{"compound": "O at a subsurface interstitial site of Si-terminated CoSi2(111)", "system": "2.0 O atoms/nm², most stable site up to 2.58 Å deep", "method": "rev-vdW-DF2", "largest atomic displacement in the host lattice [Å]": 0.67, "host-lattice strain energy [eV]": 1.77}
{"compound": "Mo(110) with H at the transition state for inward diffusion", "system": "the most weakly bound atom of an adsorbed layer of 10.7 H atoms/nm² (6 per cell), with the others left on the surface, between its most stable site on the surface and that up to 2.15 Å deep", "method": "rev-vdW-DF2", "remark": "the saddle leads to a state with another adatom moved", "maximum host-atom displacement induced by all H atoms in the cell [Å]": 0.18}
{"compound": "transition-state structure for O diffusing into Al3Ti(110) (Al termination)", "system": "1.4 O atoms/nm², between its most stable site up to 2.15 Å deep and that 2.15 to 5 Å deep", "method": "rev-vdW-DF2", "largest atomic displacement in the host lattice [Å]": 0.28, "host-lattice strain energy [eV]": 0.65}
{"compound": "transition-state structure for H diffusing into Al3Ta(110) (Al termination)", "system": "1.4 H atoms/nm², between its most stable site up to 2.15 Å deep and that 2.15 to 4.3 Å deep", "method": "rev-vdW-DF2", "largest atomic displacement in the host lattice [Å]": 0.37, "host-lattice strain energy [eV]": 0.34}
{"compound": "Ir(100) with N at the transition state for inward diffusion", "system": "1.7 N atoms/nm², between its most stable site on the surface and that up to 2.15 Å deep", "method": "rev-vdW-DF2", "remark": "the real surface reconstructs, unlike this one", "largest atomic displacement in the host lattice [Å]": 0.81, "host-lattice strain energy [eV]": 2.78}
{"compound": "saddle point for H migration into the Ni/Si-terminated (111) surface of NiSi", "system": "axes b < a < c, 1.3 H atoms/nm², between its most stable site up to 2.15 Å deep and that 2.15 to 4.3 Å deep", "method": "rev-vdW-DF2", "largest atomic displacement in the host lattice [Å]": 0.20, "host-lattice strain energy [eV]": 0.33}
{"compound": "subsurface interstitial H under the Nb(110) surface", "system": "1.6 H atoms/nm², most stable site 2.15 to 4.3 Å deep", "method": "rev-vdW-DF2", "largest atomic displacement in the host lattice [Å]": 0.09, "host-lattice strain energy [eV]": 0.11}
{"compound": "N(ads) on the Rh (100) facet", "system": "1.7 N atoms/nm², most stable site", "method": "rev-vdW-DF2", "largest atomic displacement in the host lattice [Å]": 0.07, "host-lattice strain energy [eV]": 0.17}
{"compound": "Al(111) with subsurface interstitial N", "system": "2.0 N atoms/nm², most stable site up to 2.15 Å deep", "method": "rev-vdW-DF2", "largest atomic displacement in the host lattice [Å]": 0.25, "host-lattice strain energy [eV]": 0.24}
{"compound": "atomic Si on the ferromagnetic Co(0001) surface", "system": "2.1 Si atoms/nm², most stable site", "method": "rev-vdW-DF2", "largest atomic displacement in the host lattice [Å]": 0.06, "host-lattice strain energy [eV]": 0.06}
{"compound": "the transition state for diffusion of H into the W(110) surface", "system": "1.8 H atoms/nm², between its most stable site on the surface and that up to 2.15 Å deep", "method": "rev-vdW-DF2", "largest atomic displacement in the host lattice [Å]": 0.19, "host-lattice strain energy [eV]": 0.37}
{"compound": "subsurface Cl interstitial in Al3Sc(111) (Al/Sc termination)", "system": "1.1 Cl atoms/nm², most stable site 2.15 to 4.3 Å deep", "method": "rev-vdW-DF2", "remark": "a host atom moved far off its site", "largest atomic displacement in the host lattice [Å]": 1.26, "host-lattice strain energy [eV]": 2.79}
{"compound": "H(ads) on the Ru (10-10) facet", "system": "1.4 H atoms/nm², most stable site", "method": "rev-vdW-DF2", "largest atomic displacement in the host lattice [Å]": 0.04, "host-lattice strain energy [eV]": 0.02}
{"compound": "Cu(110) with O at the transition state for inward diffusion", "system": "1.8 O atoms/nm², between its most stable site up to 2.15 Å deep and that 2.15 to 4.3 Å deep", "method": "rev-vdW-DF2", "largest atomic displacement in the host lattice [Å]": 0.66, "host-lattice strain energy [eV]": 1.33}
{"compound": "H adatom on the mixed Al/Ir-terminated IrAl(110) surface", "system": "the most weakly bound atom of an adsorbed layer of 9.8 H atoms/nm² (5 per cell), with the others left on the surface, most stable site", "method": "rev-vdW-DF2", "maximum host-atom displacement induced by all H atoms in the cell [Å]": 0.12, "substrate distortion energy E_dist per cell from all hydrogen atoms combined [eV]": 0.26}
{"compound": "the transition state for diffusion of F into the Al/Co-terminated CoAl(110) surface", "system": "1.5 F atoms/nm², between its most stable site on the surface and that up to 2.15 Å deep", "method": "rev-vdW-DF2", "largest atomic displacement in the host lattice [Å]": 0.70, "host-lattice strain energy [eV]": 1.65}
{"compound": "subsurface interstitial H under the ferromagnetic Ni(111) surface", "system": "2.1 H atoms/nm², most stable site 2.15 to 4.3 Å deep", "method": "rev-vdW-DF2", "largest atomic displacement in the host lattice [Å]": 0.05, "host-lattice strain energy [eV]": 0.07}
{"compound": "interstitial oxygen just below the aluminum-terminated (001) surface of θ-phase CuAl2", "system": "the most weakly bound atom of an adsorbed layer of 5.5 O atoms/nm² (4 per cell), with the others left on the surface, most stable site up to 2.15 Å deep", "method": "rev-vdW-DF2", "maximum host-atom displacement induced by all O atoms in the cell [Å]": 0.69, "substrate distortion energy E_dist per cell from all oxygen atoms combined [eV]": 0.84}
{"compound": "Pt(111) with subsurface interstitial N", "system": "the most weakly bound atom of an adsorbed layer of 4.2 N atoms/nm² (2 per cell), with the others left on the surface, most stable site 2.15 to 4.3 Å deep", "method": "rev-vdW-DF2", "maximum host-atom displacement induced by all N atoms in the cell [Å]": 0.28, "substrate distortion energy E_dist per cell from all nitrogen atoms combined [eV]": 1.40}
{"compound": "transition-state structure for H diffusing into IrSi(011) (Si termination)", "system": "axes b < a < c, the most weakly bound atom of an adsorbed layer of 10.2 H atoms/nm² (8 per cell), with the others left on the surface, between its most stable site on the surface and that up to 2.15 Å deep", "method": "rev-vdW-DF2", "maximum host-atom displacement induced by all H atoms in the cell [Å]": 0.49, "substrate distortion energy E_dist per cell from all hydrogen atoms combined [eV]": 1.22}
{"compound": "subsurface hydrogen occupying an interstitial position in Si-terminated tetragonal MoSi2(112)", "system": "the most weakly bound atom of an adsorbed layer of 9.7 H atoms/nm² (8 per cell), with the others left on the surface, most stable site 2.15 to 4.3 Å deep", "method": "rev-vdW-DF2", "maximum host-atom displacement induced by all H atoms in the cell [Å]": 0.59, "substrate distortion energy E_dist per cell from all hydrogen atoms combined [eV]": 0.72}
{"compound": "subsurface interstitial O under the Si-terminated C54-TiSi2(111) surface", "system": "axes a < b < c, the most weakly bound atom of an adsorbed layer of 10.3 O atoms/nm² (7 per cell), with the others left on the surface, most stable site 2.15 to 4.3 Å deep", "method": "rev-vdW-DF2", "remark": "the clean surface is partly reconstructed", "maximum host-atom displacement induced by all O atoms in the cell [Å]": 1.05, "substrate distortion energy E_dist per cell from all oxygen atoms combined [eV]": 4.68}
{"compound": "transition state for diffusion of H into the Si-terminated MnP-type RhSi(011) surface", "system": "axes b < a < c, 1.3 H atoms/nm², between its most stable site up to 2.15 Å deep and that 2.15 to 4.3 Å deep", "method": "rev-vdW-DF2", "largest atomic displacement in the host lattice [Å]": 0.25, "host-lattice strain energy [eV]": 0.34}
{"compound": "transition state for diffusion of H into the Ni-terminated δ-Ni2Si(100) surface", "system": "axes b < a < c, 1.9 H atoms/nm², between its most stable site on the surface and that up to 2.15 Å deep", "method": "rev-vdW-DF2", "largest atomic displacement in the host lattice [Å]": 0.52, "host-lattice strain energy [eV]": 0.17}
{"compound": "subsurface C interstitial in NiAl(110) (Al/Ni termination)", "system": "1.4 C atoms/nm², most stable site 2.15 to 4.3 Å deep", "method": "rev-vdW-DF2", "remark": "a whole plane shifted sideways, so it may depend on the slab's size", "largest atomic displacement in the host lattice [Å]": 0.64, "host-lattice strain energy [eV]": 1.19}
{"compound": "transition-state structure for N diffusing into TaSi2(10-12) (Si termination)", "system": "1.0 N atoms/nm², between its most stable site up to 2.15 Å deep and that 2.15 to 4.3 Å deep", "method": "rev-vdW-DF2", "remark": "the saddle leads to a state with a displaced host atom", "largest atomic displacement in the host lattice [Å]": 2.26, "host-lattice strain energy [eV]": 3.64}
{"compound": "C at a subsurface interstitial site of Si-terminated PtSi(011)", "system": "axes b < a < c, 1.3 C atoms/nm², most stable site up to 2.37 Å deep", "method": "rev-vdW-DF2", "remark": "a host atom moved far off its site", "largest atomic displacement in the host lattice [Å]": 1.38, "host-lattice strain energy [eV]": 2.76}
{"compound": "C at a subsurface interstitial site of Si-terminated Mo3Si(110)", "system": "1.5 C atoms/nm², most stable site 2.15 to 4.3 Å deep", "method": "rev-vdW-DF2", "largest atomic displacement in the host lattice [Å]": 0.71, "host-lattice strain energy [eV]": 1.95}
{"compound": "subsurface interstitial H under the Al/Rh-terminated RhAl(110) surface", "system": "1.3 H atoms/nm², most stable site 2.15 to 4.3 Å deep", "method": "rev-vdW-DF2", "largest atomic displacement in the host lattice [Å]": 0.12, "host-lattice strain energy [eV]": 0.28}
{"compound": "subsurface chlorine occupying an interstitial position in Si-terminated tetragonal WSi2(112)", "system": "1.2 Cl atoms/nm², most stable site 2.15 to 4.3 Å deep", "method": "rev-vdW-DF2", "remark": "metastable, as a structure with a displaced host atom lies lower", "largest atomic displacement in the host lattice [Å]": 0.62, "host-lattice strain energy [eV]": 4.84}
{"compound": "subsurface O interstitial in CoSi(100) (Co/Si termination)", "system": "1.3 O atoms/nm², most stable site 2.15 to 4.3 Å deep", "method": "rev-vdW-DF2", "largest atomic displacement in the host lattice [Å]": 0.43, "host-lattice strain energy [eV]": 1.78}
{"compound": "Pd(100) with subsurface interstitial O", "system": "1.6 O atoms/nm², most stable site 2.15 to 4.3 Å deep", "method": "rev-vdW-DF2", "largest atomic displacement in the host lattice [Å]": 0.36, "host-lattice strain energy [eV]": 1.19}